compound  symmetry  system  theory  remark  result
a-InGaZnO4 model prepared by cooling at 270 K/ps  -  O atom (bonded to 2 In and 1 Ga; 3.62 Å from the defect) at an O vacancy holding one H (charge -1; as H on metal; the missing O was bonded to 2 In and 2 Ga; nearest metals Ga at 1.8 Å, Ga at 2.3 Å, In at 2.5 Å, Zn at 3.4 Å and In at 3.5 Å)  HSE06 on r2SCAN geometries  such values missed their lab check; a learned potential made the glass; the structure isn't a minimum in HSE06; it may ionize in a larger cell; metals trap two of the electrons, and in HSE06 such forms are almost never as stable as charge +1; includes a lasting rearrangement of the glass  oxygen-17 quadrupolar coupling C_Q 5.06 MHz
the gas-phase dissociative ionization e⁻ + ScF → Sc + F⁺ + 2 e⁻  -  -  PBE0-D3(BJ)//ωB97X-D3(BJ)  not checked against measurements  thermodynamic energy threshold E_thr at 0 K 23.58 eV
gaseous MoCp2F2⁺  -  doublet, cation of: bis(cyclopentadienyl)difluoromolybdenum  ωB97X-D3(BJ)  -  shortest central atom–ligand distance d(Mo–C) 2.287 angstrom; maximum centre-to-ligand Mo–C distance 2.366 angstrom; centre-to-ligand Mo–F distance 1.909 angstrom; angle subtended at Mo by the centres of the cyclopentadienyl rings 135 deg; minimum angle between the Mo–Cp and Mo–F axes 106 deg; largest Cp(centroid)–Mo–F angle 107 deg
gas-phase reaction SiH2Cl2 + CH3OH → SiH2ClOCH3 + HCl  -  -  ωB97M-V//ωB97X-D3(BJ)  this method missed its lab check on activation energies; part of the path wasn't followed, so the barrier may be higher  enthalpy of activation at 298 K (singlet pathway, from separated reactants) 34.7 kJ/mol
near-interface oxygen vacancy in a-HfO2/a-SiO2  -  2.7 Å into the amorphous HfO2 from interface 1, total charge 0, reaction: the O vacancy + H2 → 2 H on its cations  r2SCAN+rVV10 + transition-state theory with a kT/h prefactor  one path at one site in one model; not checked against measurements  log10(k_reverse [s⁻¹]) at 125 °C, incl. ZPE -19.9; log10(k_reverse [s⁻¹]) at 400 °C, incl. ZPE -6.3
CH2CO_ads on cobalt (0001)  -  -  r2SCAN+rVV10//rev-vdW-DF2  the same calculation in rev-vdW-DF2 missed its lab check  E_ads (negative if bound) -1.46 eV; reaction energy to form it from the gases CH4, H2O and H2 2.83 eV
layer of adsorbed CN on silicon-terminated Mo3Si (110)  -  surface cell area 1.35 nm²  r2SCAN+rVV10//rev-vdW-DF2  not checked against measurements; the surface itself rearranges; at best metastable in rev-vdW-DF2; may be far too high, as forms that rebuild the surface were set aside  average formation energy per adsorbate at a coverage of 13.3 nm⁻², relative to gas-phase CH4, NH3 and H2 3.29 eV
amorphous In-Zn mixed oxide with a molar In-to-Zn ratio of 1:1  -  In atom (bonded to 6 O; 3.68 Å from the defect) at interstitial H (charge -1; as H on metal; nearest metals Zn at 1.7 Å, In at 1.9 Å, Zn at 2.5 Å, Zn at 3.2 Å and In at 3.3 Å)  HSE06 on r2SCAN geometries  such values missed their lab check, which had only other elements; a learned potential made the glass; usually not the lowest form at this charge; the sign means little, as η is near 1  C_Q (e²qQ/h) of ¹¹⁵In -225 MHz
gas-phase reaction BMe2(NHtBu) → BMe2(NH2) + Me2C=CH2  -  -  ωB97M(2)//PBE0-D3(BJ)  not checked against measurements  ΔH‡ (298 K), one step 339.6 kJ/mol
decomposition Al(C2H5)Br2* → Al(C2H5)Br* + Br* over Al-terminated γ-TiAl(110)  -  -  optB88-vdW//rev-vdW-DF2  this method puts whole depositions too far uphill  ΔEr (each adsorbed species calculated separately) 0.10 eV
gaseous Si(SiH3)Cl3  -  -  PBE0-D3(BJ)  -  Si-Si distance (centre to ligand) 2.330 Å; Si-Cl bond length (central atom to ligand) 2.044 angstrom; IAO atomic charge at the Si center 0.87 e; atoms-in-molecules (AIM) charge of the central Si atom 1.75 e
(di-sec-butylamino)silane adsorbed on α-cristobalite SiO2(101) with 4.9 single silanols per nm²  -  0.61 intact molecules per nm²  r2SCAN+rVV10  this method missed its lab check  adsorption energy E_ads (negative = exothermic) -0.76 eV
amorphous SiO2 with one OH group per six Si atoms (Si36O75H6 model)  -  reaction Si-O + H2O → Si-OH + H-O of one molecule with one Si-O bond, reaction product at one 1.64 Å bond chosen for a low-energy saddle point, where the attacked Si had 4 O neighbours and the leaving O had 2 Si, its other bond lying at 120° to this one  r2SCAN+rVV10  the glass is a bond-switching model  d(Si–O) between the attacked and leaving atoms 3.05 angstrom; Si–O distance (attacked atom to the molecule's O) 1.62 angstrom; distance of the transferred hydrogen atom from the molecule's oxygen atom 1.66 angstrom; O(leaving)–H(transferred) distance 0.98 angstrom
N on O's site in amorphous In-Ga oxide (In:Ga = 1:5)  -  at an O site originally bonded to Ga at 1.84 Å, Ga at 1.90 Å, Ga at 1.98 Å, Fermi level at the conduction band minimum, against ½N2 and ½O2  HSE  a learned potential made the glass; not checked against measurements, and a related check on crystals missed; one site in one model  formation energy at charge +1 5.46 eV
amorphous Si3N4 with 4.3×10¹⁴ cm⁻² NH2 and 4.3×10¹⁴ cm⁻² NH  -  reaction RuO4 → RuO4* (in which the surface's Si-N bond parts) at a full inhibitor layer of butanoic acid (bound by nPrCOOH + NH2* → C4H7O2* + NH3; 4.3 per nm²), less one molecule per cell,, cell footprint 1.16 nm², gas pressure set to 10 Pa  transition-state theory on rev-vdW-DF2//r2SCAN+rVV10  not checked against measurements; from a constrained structure, not a true saddle; its edge-sharing tetrahedra may be unusually reactive; one patch of a glass that a learned potential made; other bonds change too; the final products' energy is unknown; the slab has a lower form; with estimated vibrations  log10 of the net rate per site in s⁻¹ at 150 °C, ignoring competing reactions -50.4; log10 of the net rate per site in s⁻¹ at 250 °C, ignoring competing reactions -40.6; log10 of the net rate per site in s⁻¹ at 350 °C, ignoring competing reactions -33.9
hydrogen-terminated Si(110) surface  -  reaction H* + H* → H2(g) (recombinative desorption) at two top atoms that surface each other across a trough (Si-H and Ge-H), 1.25 nm² surface cell  transition-state theory on r2SCAN+rVV10  this method missed its lab check on barriers  log10 k (k in s⁻¹) at 400 °C -1.1; log10 k (k in s⁻¹) at 600 °C 2.6; log10 k (k in s⁻¹) at 800 °C 4.9; log10 k (k in s⁻¹) at 1000 °C 6.4
the gas-phase reaction HfCl4 + Si(OCH3)(OSiH3)3 → Hf(OSi(OSiH3)3)Cl3 + CH3Cl  -  second reactant: a molecular model of a methoxy group; surface modeled: silica  transition-state theory with Eckart tunneling on PW6B95-D3(BJ)//ωB97X-D3(BJ)  not checked against measurements; another of the model's groups binds in the highest saddle, which may lie too low  log10 rate constant (cm3 molecule-1 s-1, 100 °C, high-P limit) -34.8; log10 rate constant (cm3 molecule-1 s-1, 200 °C, high-P limit) -30.9; log10 rate constant (cm3 molecule-1 s-1, 300 °C, high-P limit) -28.3; log10 rate constant (cm3 molecule-1 s-1, 400 °C, high-P limit) -26.5
gaseous NO2  -  name: nitrogen dioxide  r2SCAN-D4//ωB97X-D3(BJ)  not checked against measurements  first vertical ionization energy 11.36 eV; adiabatic ionization energy 9.65 eV; E(neutral) − E(anion) with both at the neutral equilibrium geometry 1.01 eV; vertical detachment energy (VDE) of the anion 2.50 eV
nickel-doped ZrO2, antipolar orthorhombic phase (Pbca), 9.38% of cation sites doped, 4.69% of oxygen sites vacant as compensation  -  fully relaxed, single Zr29Ni3O61 SQS  r2SCAN+rVV10  -  Q_Bader(Ni), mean 1.31 e; Q_Bader(Zr), mean 2.68 e; Q_Bader(O), mean -1.34 e
GaMe adsorbed on hydroxylated α-Al2O3(0001), with 15.3 bridging OH per nm²  -  0.73 intact molecules per nm²  ωB97M-V//r2SCAN+rVV10  not checked against measurements  adsorption energy E_ads (negative = exothermic) -0.80 eV
Si2_ads on ruthenium (0001)  -  -  r2SCAN+rVV10//rev-vdW-DF2  the same calculation in rev-vdW-DF2 missed its lab check; an adsorbate's atoms are at most weakly bonded to each other  E_f (vs. SiH4(g), H2(g)) -2.38 eV
H_i defect in amorphous In-Ga-Zn oxide, cation ratio In:Ga:Zn = 1:3:6  -  average over sites  HSE06 (relaxed in HSE06)  a learned potential made the glass; not checked against measurements; in r2SCAN it would probably ionise first at some sites  easiest single-hop barrier for hydrogen migration among the metal cations, charge state -1 0.77 eV
MoO3_ads on molybdenum (111)  -  -  RPBE//rev-vdW-DF2  the same calculation in rev-vdW-DF2 missed its lab check  E_ads (negative if bound) -6.56 eV; ΔEf (vs. Mo(s), H2O(g), H2(g)) -4.02 eV
wurtzite AlN  P63mc  Ir on Al's site, charge +2  r²SCAN  -  distance of the iridium atom from its nominal lattice position 0.20 angstrom
gas-phase reaction LaI3 + H2O → LaI2(OH) + HI  -  -  transition-state theory on CCSD(T)//PBE0-D3(BJ)  not checked against measurements; the saddle lies below the separated products; the reactants first form a complex; the barrier from the reactants' complex may be much higher  log10 of the reaction frequency per molecule (s⁻¹) in 100 Pa of co-reactant at 200 °C 3.8; log10 of the reaction frequency per molecule (s⁻¹) in 100 Pa of co-reactant at 300 °C 4.3; log10 of the reaction frequency per molecule (s⁻¹) in 100 Pa of co-reactant at 400 °C 4.2
3C-SiC  F-43m  Ir on C's site, charge +1  HSE06 (partly with r2SCAN force constants) + T-matrix  not checked against measurements; the defect's scattering is probably a little low; a weak resonance can come from the cell's size; from a small supercell, whose images affect the defect strongly  ν_res for phonon scattering 2.7 THz
V_O with added F near the a-SiO2/a-InGaZnO4 interface  -  z = 0.7 Å into amorphous InGaZnO4, with z = 0 at interface 2  r²SCAN  one site in one model; a lower structure may be missing; not checked against measurements  binding energy of F relative to interstitial F at 3.8 Å into the amorphous SiO2, positive for bound, EF at the a-InGaZnO4 midgap 2.22 eV; binding energy of F relative to interstitial F at 3.8 Å into the amorphous SiO2, positive for bound, EF at the a-InGaZnO4 CBM 2.22 eV
gaseous SiI3OCH(CH2N(CH3)2)(CH3)  -  partial pressure 10 Pa in 100 Pa of N2  unimolecular rate theory on PBE0-D3(BJ)  the same calculation in ωB97M-V missed its lab check on main-group rates; faster routes may be missing  upper bound on the total one-step unimolecular decomposition rate constant, as log10(k/s⁻¹), at 100 °C -16.2; upper bound on the total one-step unimolecular decomposition rate constant, as log10(k/s⁻¹), at 200 °C -9.7; upper bound on the total one-step unimolecular decomposition rate constant, as log10(k/s⁻¹), at 300 °C -5.2; upper bound on the total one-step unimolecular decomposition rate constant, as log10(k/s⁻¹), at 400 °C -2.0; T at which k_uni,max = 0.01 s⁻¹ (upper bound, all one-step unimolecular decomposition channels) 400 °C
the aqueous cleavage of the Y-O bond of YCl2(H2O)-OY(OH)2(H2O) (a cluster model of Y2O3) by H3PO4  -  3 further explicit waters, etchant at 1 mol/L, a path on which the metal first binds the new group  PBE0-D3(BJ)/SMD//B3LYP-D4  this method missed its lab check; includes the metal's uptake of water; the metal may hold too few waters; forms with a further bridge, which can be much lower, were left out  ΔG(separated reactants → product complex) at 25 °C -132.5 kJ/mol
SiMe3F adsorbed on bare anatase TiO2(101)  -  coverage 0.86 per nm², reacted: split into SiC3H9 (on O) and F (on Ti), 1 Si-F bond opened  r2SCAN+rVV10  not checked against measurements; other products may be lower  adsorption energy of the reacted state relative to the gas-phase molecule (negative if exothermic) -1.19 eV
single Cu interstitial in amorphous SiOₓ, x = 1.75  -  q = +1 e, Fermi level in mid-gap, arithmetic mean over the global-minimum sites of the cells  DD-PBE0 on r2SCAN geometries  not checked against measurements; the glass is a bond-switching model  E_sol (ref. free Cu atom) -0.93 eV
Si52N56H16 supercell representing Si-rich amorphous SiN:H with 13 at% H  -  reaction Si-Si + HF → Si-F + H-Si of one molecule with one Si-Si bond, at a single typical bond 2.41 Å long, where the attacked atom has 1 Si–H, 2 Si–N and 1 Si–Si bonds and the leaving atom has 3 Si–N and 1 Si–Si, its back-bonds at 107°, 110° and 111° to the reacting bond  PBE0-D3(BJ) on r2SCAN+rVV10 geometries  barely checked against measurements; the glass is a bond-switching model; other bonds change too; probably about 0.2 eV too low, to judge by coupled cluster on molecules  saddle-point energy (isolated molecule + pristine glass taken as zero) 1.66 eV; ΔE‡ relative to the molecule's lowest minimum beside the bond 1.66 eV